Calculated properties

Q: What does scalar-relativistic ωB97M-V give for a single gas-phase pair of neutral Co and Ag atoms (head-on approach along the lowest potential curve found, at the stated c.m. energy) (remark: not checked against measurements)?
A: The turning-point distance for a collision energy of 1 eV is 1.916 angstrom, the turning-point distance for a collision energy of 3 eV is 1.793 angstrom, the turning-point distance for a collision energy of 10 eV is 1.584 angstrom, the turning-point distance for a collision energy of 30 eV is 1.341 angstrom, the turning-point distance for a collision energy of 100 eV is 1.065 angstrom and the turning-point distance for a collision energy of 300 eV is 0.825 angstrom.

Q: What does scalar-relativistic r²SCAN give for an isolated pair of neutral S and Ti atoms (lowest electronic state found, head-on collision, by centre-of-mass energy) (remark: not checked against measurements)?
A: The turning-point distance for a collision energy of 300 eV is 0.699 angstrom, the turning-point distance for a collision energy of 1000 eV is 0.4567 angstrom and the turning-point distance for a collision energy of 3000 eV is 0.2986 angstrom.

Task: estimate the scalar-relativistic PBE0 result for a single gas-phase pair of neutral Al and Sr atoms (head-on approach along the lowest potential curve found, at the stated c.m. energy) (remark: not checked against measurements).
Answer: turning-point distance for a collision energy of 1 eV 2.302 angstrom, turning-point distance for a collision energy of 3 eV 2.056 angstrom, turning-point distance for a collision energy of 10 eV 1.682 angstrom, turning-point distance for a collision energy of 30 eV 1.353 angstrom, turning-point distance for a collision energy of 100 eV 1.022 angstrom and turning-point distance for a collision energy of 300 eV 0.733 angstrom

Task: estimate the scalar-relativistic CCSD(T) result for a single gas-phase pair of neutral Se and Sn atoms (head-on approach along the lowest potential curve found, at the stated c.m. energy) (remark: not checked against measurements).
Answer: turning-point distance for a collision energy of 1 eV 1.813 angstrom, turning-point distance for a collision energy of 3 eV 1.753 angstrom, turning-point distance for a collision energy of 10 eV 1.617 angstrom, turning-point distance for a collision energy of 30 eV 1.414 angstrom, turning-point distance for a collision energy of 100 eV 1.144 angstrom and turning-point distance for a collision energy of 300 eV 0.908 angstrom

Q: What does scalar-relativistic r²SCAN give for an isolated pair of neutral Li and Ge atoms (lowest electronic state found, head-on collision, by centre-of-mass energy) (remark: not checked against measurements)?
A: The turning-point distance for a collision energy of 1000 eV is 0.2718 angstrom and the turning-point distance for a collision energy of 3000 eV is 0.1616 angstrom.

Task: estimate the scalar-relativistic MP2 result for a single gas-phase pair of neutral Cl and I atoms (head-on approach along the lowest potential curve found, at the stated c.m. energy) (remark: not checked against measurements).
Answer: turning-point distance for a collision energy of 1 eV 1.858 angstrom, turning-point distance for a collision energy of 3 eV 1.779 angstrom, turning-point distance for a collision energy of 10 eV 1.621 angstrom, turning-point distance for a collision energy of 30 eV 1.411 angstrom, turning-point distance for a collision energy of 100 eV 1.129 angstrom and turning-point distance for a collision energy of 300 eV 0.847 angstrom

Task: estimate the scalar-relativistic PBE0 result for a single gas-phase pair of neutral Pd and Au atoms (head-on approach along the lowest potential curve found, at the stated c.m. energy) (remark: not checked against measurements).
Answer: turning-point distance for a collision energy of 1000 eV 0.744 angstrom and turning-point distance for a collision energy of 3000 eV 0.548 angstrom

Task: estimate the scalar-relativistic LDA result for a single gas-phase pair of neutral As and Sb atoms (head-on approach along the lowest potential curve found, at the stated c.m. energy) (remark: not checked against measurements).
Answer: turning-point distance for a collision energy of 1 eV 1.783 angstrom, turning-point distance for a collision energy of 3 eV 1.726 angstrom, turning-point distance for a collision energy of 10 eV 1.596 angstrom, turning-point distance for a collision energy of 30 eV 1.400 angstrom, turning-point distance for a collision energy of 100 eV 1.134 angstrom and turning-point distance for a collision energy of 300 eV 0.901 angstrom

Task: estimate the scalar-relativistic LDA result for an isolated pair of neutral Kr and W atoms (lowest electronic state found, head-on collision, by centre-of-mass energy) (remark: not checked against measurements; lacks spin-orbit coupling, which matters here).
Answer: turning-point distance for a collision energy of 1 eV 2.240 angstrom, turning-point distance for a collision energy of 3 eV 1.988 angstrom, turning-point distance for a collision energy of 10 eV 1.724 angstrom, turning-point distance for a collision energy of 30 eV 1.470 angstrom and turning-point distance for a collision energy of 100 eV 1.178 angstrom

Q: What does scalar-relativistic CCSD(T) give for a single gas-phase pair of neutral P and V atoms (head-on approach along the lowest potential curve found, at the stated c.m. energy) (remark: not checked against measurements)?
A: The turning-point distance for a collision energy of 3000 eV is 0.2955 angstrom.

Q: What does scalar-relativistic r²SCAN give for a single gas-phase pair of neutral Zr and Lu atoms (head-on approach along the lowest potential curve found, at the stated c.m. energy) (remark: not checked against measurements)?
A: The turning-point distance for a collision energy of 300 eV is 0.930 angstrom, the turning-point distance for a collision energy of 1000 eV is 0.693 angstrom and the turning-point distance for a collision energy of 3000 eV is 0.513 angstrom.

Q: What does scalar-relativistic LDA give for a single gas-phase pair of neutral Kr and Ru atoms (head-on approach along the lowest potential curve found, at the stated c.m. energy) (remark: not checked against measurements)?
A: The turning-point distance for a collision energy of 1000 eV is 0.646 angstrom and the turning-point distance for a collision energy of 3000 eV is 0.4633 angstrom.

Q: What does scalar-relativistic Hartree-Fock give for a single gas-phase pair of neutral Co and Zr atoms (head-on approach along the lowest potential curve found, at the stated c.m. energy) (remark: not checked against measurements)?
A: The turning-point distance for a collision energy of 10 eV is 1.586 angstrom, the turning-point distance for a collision energy of 30 eV is 1.263 angstrom, the turning-point distance for a collision energy of 100 eV is 1.005 angstrom, the turning-point distance for a collision energy of 300 eV is 0.798 angstrom, the turning-point distance for a collision energy of 1000 eV is 0.596 angstrom and the turning-point distance for a collision energy of 3000 eV is 0.4147 angstrom.

Task: estimate the scalar-relativistic ωB97M-V result for a single gas-phase pair of neutral C and Ni atoms (head-on approach along the lowest potential curve found, at the stated c.m. energy) (remark: not checked against measurements).
Answer: turning-point distance for a collision energy of 1 eV 1.234 angstrom, turning-point distance for a collision energy of 3 eV 1.177 angstrom, turning-point distance for a collision energy of 10 eV 1.054 angstrom, turning-point distance for a collision energy of 30 eV 0.888 angstrom, turning-point distance for a collision energy of 100 eV 0.691 angstrom and turning-point distance for a collision energy of 300 eV 0.524 angstrom

Q: What does scalar-relativistic Hartree-Fock give for a single gas-phase pair of neutral F and Si atoms (head-on approach along the lowest potential curve found, at the stated c.m. energy) (remark: not checked against measurements)?
A: The turning-point distance for a collision energy of 1000 eV is 0.3301 angstrom and the turning-point distance for a collision energy of 3000 eV is 0.199 angstrom.

Q: What does scalar-relativistic r²SCAN give for an isolated pair of neutral In and Os atoms (lowest electronic state found, head-on collision, by centre-of-mass energy) (remark: not checked against measurements)?
A: The turning-point distance for a collision energy of 300 eV is 0.988 angstrom, the turning-point distance for a collision energy of 1000 eV is 0.744 angstrom and the turning-point distance for a collision energy of 3000 eV is 0.548 angstrom.

Q: What does scalar-relativistic PBE0 give for a single gas-phase pair of neutral K and Xe atoms (head-on approach along the lowest potential curve found, at the stated c.m. energy) (remark: not checked against measurements)?
A: The turning-point distance for a collision energy of 1000 eV is 0.606 angstrom and the turning-point distance for a collision energy of 3000 eV is 0.4128 angstrom.

Task: estimate the scalar-relativistic LDA result for an isolated pair of neutral Ar and Lu atoms (lowest electronic state found, head-on collision, by centre-of-mass energy) (remark: not checked against measurements).
Answer: turning-point distance for a collision energy of 1 eV 2.253 angstrom, turning-point distance for a collision energy of 3 eV 1.980 angstrom, turning-point distance for a collision energy of 10 eV 1.670 angstrom, turning-point distance for a collision energy of 30 eV 1.380 angstrom, turning-point distance for a collision energy of 100 eV 1.072 angstrom and turning-point distance for a collision energy of 300 eV 0.824 angstrom

Q: What does scalar-relativistic Hartree-Fock give for an isolated pair of neutral Se and Br atoms (lowest electronic state found, head-on collision, by centre-of-mass energy) (remark: not checked against measurements)?
A: The turning-point distance for a collision energy of 1000 eV is 0.614 angstrom and the turning-point distance for a collision energy of 3000 eV is 0.4276 angstrom.

Q: What does scalar-relativistic PBE0 give for a single gas-phase pair of neutral Te and Bi atoms (head-on approach along the lowest potential curve found, at the stated c.m. energy) (remark: not checked against measurements)?
A: The turning-point distance for a collision energy of 300 eV is 1.056 angstrom, the turning-point distance for a collision energy of 1000 eV is 0.791 angstrom and the turning-point distance for a collision energy of 3000 eV is 0.579 angstrom.

Q: What does scalar-relativistic ωB97M-V give for a single gas-phase pair of neutral Ar and Sr atoms (head-on approach along the lowest potential curve found, at the stated c.m. energy) (remark: not checked against measurements)?
A: The turning-point distance for a collision energy of 1 eV is 2.500 angstrom, the turning-point distance for a collision energy of 3 eV is 2.147 angstrom, the turning-point distance for a collision energy of 10 eV is 1.788 angstrom, the turning-point distance for a collision energy of 30 eV is 1.454 angstrom, the turning-point distance for a collision energy of 100 eV is 1.094 angstrom and the turning-point distance for a collision energy of 300 eV is 0.809 angstrom.

Task: estimate the scalar-relativistic ωB97M-V result for a single gas-phase pair of neutral Fe and Tl atoms (head-on approach along the lowest potential curve found, at the stated c.m. energy) (remark: not checked against measurements).
Answer: turning-point distance for a collision energy of 300 eV 0.889 angstrom, turning-point distance for a collision energy of 1000 eV 0.658 angstrom and turning-point distance for a collision energy of 3000 eV 0.4794 angstrom

Q: What does scalar-relativistic ωB97M-V give for an isolated pair of neutral Na and In atoms (lowest electronic state found, head-on collision, by centre-of-mass energy) (remark: not checked against measurements)?
A: The turning-point distance for a collision energy of 1 eV is 2.195 angstrom, the turning-point distance for a collision energy of 3 eV is 1.926 angstrom, the turning-point distance for a collision energy of 10 eV is 1.561 angstrom, the turning-point distance for a collision energy of 30 eV is 1.269 angstrom, the turning-point distance for a collision energy of 100 eV is 0.994 angstrom and the turning-point distance for a collision energy of 300 eV is 0.742 angstrom.

Q: What does scalar-relativistic ωB97M-V give for an isolated pair of neutral He and Ag atoms (lowest electronic state found, head-on collision, by centre-of-mass energy) (remark: not checked against measurements)?
A: The turning-point distance for a collision energy of 1000 eV is 0.2755 angstrom and the turning-point distance for a collision energy of 3000 eV is 0.1552 angstrom.